DFT results

Crystal, Symmetry, Theory, Remark, Formation energy referenced to the R3m phases of Al₂TeSe and Ga₂TeSe [meV atom⁻¹]
Al1 Ga1 Se1 Te1, #6, LDA, doubtful: it includes the strain energy of another functional's geometry, -14.70
Al1 Ga3 Se2 Te2, #8, PBE+D4, doubtful: it includes the strain energy of another functional's geometry, -6.375